r²SCAN+rVV10 predicts that a loss peak (mostly the Si-O stretch of O bonded to Hf and Si) in the infrared difference spectrum (after less before, reacting groups only, field normal to the surface, 20 cm-1 line width) of the step O-HfCl3* + H2 → O-HfHCl2* + HCl (earlier: HfCl4 binds at O-H and loses Cl as HCl) on α-cristobalite SiO2(101) with a single-silanol density of 4.9 nm⁻² (cell area 1.6 nm²) (remark: such values missed their lab check in r2SCAN+rVV10; the product may have lower forms) has a harmonic normal-mode frequency of 1026 cm⁻¹.

DFT-r2SCAN gives the P_Si–Si_Hf center in Hf1 O4 Si1 (I41/amd, no. 141) (charge +1, Cs symmetry, local vibrational mode: the 2nd highest of 2) (remark: its lab check passed, but had no case like this; the structure may be metastable in r2SCAN; may lie within the host's longitudinal optical band) a mode frequency (harmonic) of 1144 cm⁻¹.

r²SCAN+rVV10 gives the band of the rock of CH3 bonded to Si (the highest in wavenumber of 3 such; 3 modes per cell) at the reacting site after the step N-H* + SiMe3(NMe2) → N-SiMe3* + HNMe2 on saturated GaN(10-10) with one Ga–NH2 bond per topmost Ga and one N–H bond per topmost N (cell area 1.0 nm²) (remark: the product may have lower forms) an intensity-weighted harmonic frequency ΣI_iω_i/ΣI_i of 836 cm⁻¹ and a harmonic frequency with H replaced by D of 710 cm⁻¹.

r²SCAN+rVV10 gives the band of the O-H stretch of OH bonded to two Ga (one mode per cell) at the reacting site after the step O-GaMe2* + H2O → O-GaMe(OH)* + CH4 (earlier: GaMe3 binds at O-H and loses Me as CH4) on amorphous InGaZnO4 with 6.9 OH per nm² (1.2 nm² cell) (remark: such values missed their lab check in r2SCAN+rVV10; one small patch, and a learned potential made the glass; the product may have lower forms) a harmonic normal-mode frequency of 3814 cm⁻¹, an anharmonicity-corrected wavenumber (Morse model) of 3627 cm⁻¹ and a harmonic frequency with H replaced by D of 2777 cm⁻¹.

RPBE at r²SCAN's lattice predicts that the C_Al–F_O center in alpha-Al2O3 (R-3c, no. 167) (charge +3, C1 symmetry, local vibrational mode: the 3rd highest of 3, mostly of atoms other than the defect's C and F) (remark: its lab check passed, but had no case like this) has a mode frequency (harmonic) of 1027 cm⁻¹.

DFT-HSE06 predicts that N on Se's site next to Nb on W's site in 2H-WSe2 (P63/mmc) (2H polytype, at the measured lattice, charge -1, Cs symmetry, local vibrational mode: the 2nd highest of 3) has a mode frequency (harmonic) of 559 cm⁻¹.

DFT-PBEsol predicts that the band of the antisymmetric stretch of H bonded to Mo and Si (mixed with the symmetric stretch of H bonded to Mo and Si; 2 modes per cell) at the reacting site after the step SiH2Cl2 → SiH2Cl* + Cl* on bare Mo(110) (1.1 nm² cell) (remark: such values missed their lab check in r2SCAN+rVV10; the product may have lower forms) has an intensity-weighted harmonic frequency ΣI_iω_i/ΣI_i of 861 cm⁻¹.

rev-vdW-DF2 predicts that the band of the skeletal bend at N bonded to two C and two Cu (mixed with the rock of CH3 bonded to N; the higher in wavenumber of 2 such; one mode per cell) at the reacting site after the step SiMe3(NMe2) → SiMe3* + NMe2* on bare Cu(111) (0.9 nm² cell) (remark: such values missed their lab check in r2SCAN+rVV10; the product may have lower forms) has a harmonic normal-mode frequency of 478 cm⁻¹.

r²SCAN+rVV10 gives the band of the Si-N stretch of NH2 bonded to Si (one mode per cell) at the reacting site before the step N-Hf(NH2)(NMe2)2* + NH3 → N-Hf(NH2)2(NMe2)* + HNMe2 (earlier: Hf(NMe2)4 binds at N-H and loses NMe2 as HNMe2, then NH3 replaces the grafted group's NMe2 with NH2, releasing HNMe2) on β-Si3N4(0001) with NH2 and NH coverages of 6.0 and 6.0 nm⁻² (cell area 1.5 nm²) (remark: such values missed their lab check in r2SCAN+rVV10) a harmonic normal-mode frequency of 867 cm⁻¹ and a harmonic frequency with H replaced by D of 831 cm⁻¹.

DFT-r2SCAN gives P on Te's site next to interstitial H in ZnTe (F-43m) (charge 0, C3v symmetry, further mode above the host's phonon bands: the only one calculated, largest on a Zn with 1 H and 3 Te as neighbours) (remark: the defect has a further local mode, which wasn't calculated) a mode frequency (harmonic) of 212 cm⁻¹.

RPBE at r²SCAN's lattice predicts that the v_As–H_i center in Al1 As1 (charge 0, C2v symmetry, local vibrational mode: the highest of 7, an asymmetric Al-H-Al stretch) (remark: the cell may be too small; may depend on the cell's size and k-points; rough, as the stretch pulls hard on its neighbours) has a mode frequency (harmonic) of 1162 cm⁻¹.

RPBE at r²SCAN's lattice gives P_In in In1 P1 (charge +1, Td symmetry, local vibrational mode: the highest of 4, mostly of atoms other than the defect's P, 2-fold degenerate, in a phonon gap) (remark: its lab check passed, but had no case like this; the structure changed as it relaxed; the cell may be too small) a harmonic mode frequency ω (64-site supercell, Brillouin zone sampled at one point) of 282 cm⁻¹.

rev-vdW-DF2 gives the band of the Mo-Cl stretch of Cl bonded to Mo (one mode per cell) at the reacting site after the step MoO2Cl2 → MoOCl2* + O* on pristine Al(111) (cell area 1.1 nm²) (remark: such values missed their lab check in r2SCAN+rVV10; the product may have lower forms) a harmonic normal-mode frequency of 309 cm⁻¹.

r²SCAN+rVV10 gives the band of the symmetric stretch of H bonded to B and Ge (mixed with the antisymmetric stretch of H bonded to B and Ge; one mode per cell) at the reacting site after the step B2H6(g) → BH3* + BH3(g) (at the two atoms of one dimer (bare Ge and bare Ge)) on Ge(001)-2×1 with adsorbed H on all spectator sites (cell area 2.6 nm²) (remark: the product may have lower forms) a harmonic normal-mode frequency of 1537 cm⁻¹ and a harmonic frequency with H replaced by D of 1105 cm⁻¹.

DFT-r2SCAN predicts that the H_i–N_i center in Al1 N1 (charge +1, C1 symmetry, local vibrational mode: the 3rd highest of 4, mainly a stretch of N-N) has a mode frequency (harmonic) of 1263 cm⁻¹, a harmonic vibrational frequency with the defect's ¹⁴N replaced by ¹⁵N of 1241 cm⁻¹ and a harmonic frequency with ¹⁵N substituted for ¹⁴N at an N site 1.35 Å from the defect N atom of 1243 cm⁻¹.

r²SCAN+rVV10 predicts that the band of the S-H stretch of SH bonded to Zn (mixed with the free S-H stretch of hydrogen-bonded SH2 bonded to Zn; one mode per cell) on one-third dissociated H2S monolayer on zinc-blende ZnS(110) (one molecule per surface Zn, fragments SH and H) (cell area 1.2 nm²) has a harmonic normal-mode frequency of 2644 cm⁻¹ and a harmonic frequency with H replaced by D of 1898 cm⁻¹.

rev-vdW-DF2 gives the band of the bend of SiH bonded to two Ge and Si (the lower in wavenumber of 2 such; one mode per cell) at the reacting site after the step BH3(g) → BH2* + H* (at the two atoms of one dimer (bare Si and bare Si)) on bare Si0.25Ge0.75(001)-2×1 (cell area 2.5 nm²) (remark: the product may have lower forms) a harmonic normal-mode frequency of 522 cm⁻¹.

r²SCAN+rVV10 gives the band of the skeletal bend at N bonded to two C and two W (mixed with the antisymmetric W-N stretch of N bonded to two C and two W; the lower in wavenumber of 2 such; one mode per cell) at the reacting site after the step SiMe3(NMe2) → SiMe3* + NMe2* on W(110) covered by half a monolayer of O in 3-fold hollow sites with (2×1) periodicity (cell area 1.1 nm²) (remark: such values missed their lab check in r2SCAN+rVV10; the product may have lower forms) a harmonic normal-mode frequency of 461 cm⁻¹ and a harmonic frequency with H replaced by D of 409 cm⁻¹.

DFT-PBEsol predicts that the band of the C-C stretch of CH3 bonded to C (mixed with the rock of CH3 bonded to C; bend of CH bonded to two C and Ru; the lower in wavenumber of 2 such; one mode per cell) at the reacting site after the step Si-H* + Ru(EtCp)(dmpd) → Si-Ru(EtCp)* + Hdmpd (dmpd = 2,4-dimethylpentadienyl) on Si(100)-(2×1) with the dangling bond of each dimer atom saturated by H (cell area 1.2 nm²) (remark: the product may have lower forms) has a harmonic normal-mode frequency of 962 cm⁻¹.

RPBE at r²SCAN's lattice gives Cl on O's site next to interstitial H in Cu2O (Pn-3m) (charge -2, C1 symmetry, local vibrational mode: the highest of 3, mainly a stretch of Cu-H) (remark: the structure may be metastable in r2SCAN) a mode frequency (harmonic) of 1589 cm⁻¹.

PBEsol at r²SCAN's lattice gives the B_Si–Sc_Si center in 4H-SiC (4H polytype, charge -1, Cs symmetry, local vibrational mode: the 3rd highest of 4, in a phonon gap) (remark: its lab check passed, but had no case like this) a mode frequency (harmonic) of 707 cm⁻¹.

DFT-r2SCAN predicts that the Al_In–N_O center in c-In2O3 (charge +2, C1 symmetry, local vibrational mode: the 2nd highest of 3 found about its light atoms, shared by the defect's Al and N) (remark: its lab check passed, but had no case like this) has a mode frequency (harmonic) of 682 cm⁻¹ and a harmonic vibrational frequency with the defect's ¹⁴N replaced by ¹⁵N of 670 cm⁻¹.

DFT-r2SCAN predicts that interstitial C next to interstitial H in C (Fd-3m) (charge 0, Cs symmetry, local vibrational mode: the 3rd highest of 7, a bend or wag of H across its bond to C) has a mode frequency (harmonic) of 1819 cm⁻¹, a harmonic LVM frequency (defect carbon as ¹³C instead of ¹²C) of 1804 cm⁻¹ and a wavenumber ν̃ in the harmonic approximation (C-13 replacing one C-12 atom 1.31 Å away from the defect's C) of 1806 cm⁻¹.

HSE06 at r²SCAN's lattice gives the Ti_Hf–H_i center in polar orthorhombic HfO2 (Pca21, no. 29) (charge -2, C1 symmetry, local vibrational mode: the 3rd highest of 3) a mode frequency (harmonic) of 1119 cm⁻¹.

DFT-PBEsol gives the band of the bend of CH bonded to two C and Co (mixed with the C-C stretch of CH bonded to two C and Co; the 4th highest in wavenumber of 6 such; 2 modes per cell) at the reacting site after the step CoCp(CO)2 → Co(C5H5)(CO)* + CO* on pristine Rh(111) (cell area 1.0 nm²) (remark: such values missed their lab check in r2SCAN+rVV10; the product may have lower forms) an intensity-weighted harmonic frequency ΣI_iω_i/ΣI_i of 989 cm⁻¹.

r²SCAN+rVV10 gives the band of the rock of CH3 bonded to In (4 modes per cell) at the reacting site after the step InMe3 → InMe2* + Me* on ruthenium(0001) carrying a quarter monolayer of oxygen in hcp hollows, (2×2) (cell area 1.0 nm²) (remark: such values missed their lab check in r2SCAN+rVV10; the product may have lower forms) an intensity-weighted harmonic frequency ΣI_iω_i/ΣI_i of 754 cm⁻¹ and a harmonic frequency with H replaced by D of 583 cm⁻¹.

DFT-PBEsol predicts that the band of the Zr-O stretch of O bonded to Mo and Zr (mixed with the Mo-O stretch of O bonded to Mo and three Zr; Mo-Cl stretch of Cl bonded to Mo; one mode per cell) at the reacting site after the step MoO2Cl2 → MoO2Cl* + Cl* on clean (-111) surface of ZrO2 in the monoclinic phase (cell area 1.3 nm²) (remark: such values missed their lab check in r2SCAN+rVV10; the product may have lower forms) has a harmonic normal-mode frequency of 471 cm⁻¹.

PBEsol at r²SCAN's lattice gives the Si_Ge–H_i center in tetragonal GeO2 (charge +1, Cs symmetry, local vibrational mode: the 3rd highest of 4, a bend or wag of H across its bond to O) a mode frequency (harmonic) of 951 cm⁻¹.

HSE06 at r²SCAN's lattice gives N on O's site next to Zr on La's site in hexagonal La2O3 (P-3m1) (charge +3, at a 4-fold site of O, C1 symmetry, local vibrational mode: the only one found about its light atoms, mainly a stretch of O-N) (remark: its lab check passed, but had no case like this) a mode frequency (harmonic) of 1141 cm⁻¹.

rev-vdW-DF2 predicts that the band of the bend of SiH bonded to two Ge and Si (mixed with the twist of SiH2 bonded to C and Si; 3 modes per cell) at the reacting site after the step SiH3CH3(g) → SiH2CH3* + H* (at the two atoms of one dimer (bare Si and bare Si)) on bare Si0.5Ge0.5(001)-2×1 (cell area 2.5 nm²) (remark: the product may have lower forms) has an intensity-weighted harmonic frequency ΣI_iω_i/ΣI_i of 583 cm⁻¹.